{"formula": "MnFe2ZnN", "sg": "P4/mmm", "xc": "OFR2", "N(E) within ~0.4 eV of EF [states/eV per atom]": 0.751, "spin polarisation near the Fermi level [%]": -42.02, "maximum spin magnetic moment on a single atom [μ_B]": 3.208}